Computed values

| compound | case | theory | remark | length of lattice vector a [Å] | cell parameter along the b axis [Å] | length of lattice vector c [Å] | cell volume per formula unit [Å3] | maximum deviation of the cell angles from 90° [°] |
|---|---|---|---|---|---|---|---|---|
| rutile-structured TiO2 with Ti-site Ge substitution (1 in 8 f.u.) | (101) film clamped to the lattice of IrO2, space group P-1, the ideal rutile cell's axes | DFT (LDA) | not checked against measurements | 4.590 | 4.440 | 2.922 | 29.77 | 0.1 |